First-principles data

r2SCAN meta-GGA run on NbTi2C2 in C2/c, (131) surface finished: E_vac − E_F = 3.89 eV